Task: estimate the DFT-PBEsol result for a monoclinic TaVO₅(010) slab (space group P2₁/m, #11) (5.6 Å thick film).
Answer: calculated band gap 2.1 eV

Q: What does DFT (r2SCAN) give for antimony substituting for lead (Sb_Pb) in a sheet of lead(II) bromide (PbBr₂) (with 25% antimony)?
A: The ionization potential is 5.6 eV.

Q: What does AM05 give for monoclinic ordered Al₀.₆₂₅Ga₀.₃₇₅As₀.₅Sb₀.₅ (space group Pm, #6)?
A: The volume is 26 Å³/atom.

Task: estimate the DFT-PBEsol result for a thin film exposing the (001) face of Ru₂Al₃ (around 14 angstroms thick, outermost aluminum swapped out for cobalt).
Answer: work function 4.7 eV

Task: estimate the DFT-PBE result for B substituting for Ge in ilmenite-type ZnGeO3 (space group R-3) (12.5% B).
Answer: net spin moment of the cell 1 μB and largest spin moment on one atom 0.188 μB

Task: estimate the AM05 result for vanadium substituting for hafnium (site 1 of 2) in monoclinic Hf₂Si₃C₅ (space group Cm, #8) (substituted fraction x = 1/6) (remark: doubtful: it includes the strain energy of another functional's geometry).
Answer: substitution energy 0.5 eV

Q: What does vdW-DF-C09 give for an orthorhombic ReCoP(010) slab (space group Pnma, #62) (7.6 Å thick film)?
A: The density of states within about 0.2 eV of the Fermi level is 0.937 states/eV per atom.

Q: What does HSE06@PBE give for an ultrathin sheet of rhombohedral CdP₂SnS₆ (space group R3̄, #148) (3 layers thick)?
A: The electron affinity is 3.7 eV.

Task: estimate the DFT-PBEsol result for palladium substituting for rhodium (Pd_Rh) in cubic Li₂RhGa (space group F4̄3m, #216) (substituted fraction x = 1/8).
Answer: density of states within about 0.4 eV of the Fermi level 0.344 states/eV per atom

Q: What does PET-OMAD-S (machine-learned potential) give for an orthorhombic ordered ZnS₀.₄Se₀.₄Te₀.₂(100) slab (space group Imm2, #44) (8.0 Å thick film)?
A: The surface energy is 0.4 J/m2.

Task: estimate the DFT-PBEsol result for cubic ordered AlAs₀.₂₅P₀.₇₅ (space group P4̄3m, #215).
Answer: Vickers hardness (empirical estimate) 6.669 GPa, longitudinal speed of sound in a polycrystal 7.228 km/s, transverse speed of sound in a polycrystal 4.030 km/s and elastic Debye temperature 483.9 K

Q: What does DFT-PBEsol give for nickel substituting for hafnium (Ni_Hf) in orthorhombic PbSrHfTiO₆ (space group Pmm2, #25) (substituted fraction x = 1/4) (remark: doubtful)?
A: The substitution energy is 9.0 eV.

Q: What does DFT-PBEsol give for a tetragonal VNbO₄(100) slab (space group I4̄m2, #119) (5.8 Å thick film) (remark: doubtful)?
A: The density of states within about 0.2 eV of the Fermi level is 0.261 states/eV per atom and the spin polarisation near the Fermi level is 60.97 %.

Task: estimate the LAK result for a tetragonal ordered InAs₀.₄Sb₀.₆(100) slab (space group I4̄m2, #119) (4.6 Å thick film) (remark: doubtful: it includes the strain energy of another functional's geometry).
Answer: surface energy 0.4 J/m2

Q: What does r²SCAN+D3(BJ) give for chlorine substituting for selenium (Cl_Se) (site 2 of 3) in trigonal ordered In₀.₅Ga₀.₅Se₀.₇₅Te₀.₂₅ (space group P3m1, #156) (with 16.7% chlorine)?
A: The lattice constant a is 3.939 Å, the lattice constant c is 16.71 Å, the mean distance from the doped site to its 3 nearest neighbours is 2.818 Å and the change in volume per atom is -1.535 %.

Q: What does DFT-PBE give for cadmium substituting for indium (Cd_In) in orthorhombic In₂Ga₄P₃Sb₃ (space group Pmm2, #25) (substituted fraction x = 1/4)?
A: The density of states within about 0.4 eV of the Fermi level is 0.104 states/eV per atom.

Task: estimate the MACE-MPA-0 (machine-learned potential) result for monoclinic YSc₅N₆ (space group C2/m, #12).
Answer: volume 12 Å³/atom

Task: estimate the PBE+D3(BJ) result for trigonal ordered HgS₀.₅Se₀.₅ (space group P3m1, #156).
Answer: calculated gap between filled and empty levels 0.000 eV

Q: What does r²SCAN+SOC give for bismuth substituting for selenium (Bi_Se) in tetragonal CuRh₂Se₄ (space group I4₁/amd, #141) (substituted fraction x = 1/16)?
A: The density of states within about 0.4 eV of the Fermi level is 0.355 states/eV per atom.

Q: What does DFT (LDA) give for an ultrathin sheet of hexagonal MoSeTe (space group P6₃mc, #186) (3 layers thick)?
A: The cleavage energy is 0.3 J/m2.

Task: estimate the DFT (LDA) result for an orthorhombic MgGeO₂(001) slab (space group Pnma, #62) (10.1 Å thick film) (remark: doubtful: it includes the strain energy of another functional's geometry).
Answer: surface energy 0.7 J/m2

Task: estimate the DFT (LDA) result for tetragonal MoGeSi (space group I4mm, #107).
Answer: density of states within about 0.4 eV of the Fermi level 0.181 states/eV per atom

Q: What does revPBE give for Bi substituting for Ge in Si4C2SnGe (space group Pm) (1 in 4) (remark: doubtful: the moment doesn't fit the electron count, so bands are partly filled on this k-mesh)?
A: The calculated gap between filled and empty levels is 0.000 eV.

Task: estimate the DFT (LDA) result for beta-Ge3N4 (space group P63/m).
Answer: volume 12 Å³/atom

Q: What does HSE06@PBE give for an ultrathin sheet of monoclinic HSnPO₃ (space group Cc, #9) (1-layer slab)?
A: The calculated band gap is 5.1 eV.

Q: What does HSE06@PBE give for a neutral vacant oxygen site (Va_O) in cubic lithium oxide (Li₂O) (space group Fm3̄m, #225) (48 atoms per supercell)?
A: The calculated widest gap near the Fermi level is 3.438 eV and the calculated gap between filled and empty levels is 3.088 eV.
In experiments on undoped Li2O (Fm-3m), the band gap is 8.0 eV (single crystal).

Q: What does r²SCAN+rVV10 give for a tetragonal LaOs₂Si₂(100) slab (space group I4/mmm, #139) (8.4 Å thick film)?
A: The density of states within about 0.2 eV of the Fermi level is 0.825 states/eV per atom.

Task: estimate the PET-OMAD-S (machine-learned potential) result for ZrTiSi2 (space group Pmn21) (remark: without LO-TO splitting).
Answer: highest zone-center phonon 427 cm-1

Q: What does DFT-PBEsol give for the (11-20) surface of InAlN2 (space group P3m1) (6.6 Å film)?
A: The ionization potential is 5.5 eV.

Task: estimate the HSEsol result for germanium substituting for boron (Ge_B) in alpha-lithium boron nitride (substituted fraction x = 1/4) (remark: doubtful).
Answer: net spin moment of the cell 0.250 μB and largest spin moment on one atom 0.065 μB

Task: estimate the optB88-vdW result for Si substituting for Ga (site 2 of 2) in ScGa2AlO6 (space group R3) (1 in 8).
Answer: calculated widest gap near the Fermi level 3.274 eV and calculated gap between filled and empty levels 0.000 eV

Task: estimate the PBE+D3(BJ) result for P substituting for S in TiSeS (space group P-3m1) (1 in 8).
Answer: density of states within about 0.4 eV of the Fermi level 0.286 states/eV per atom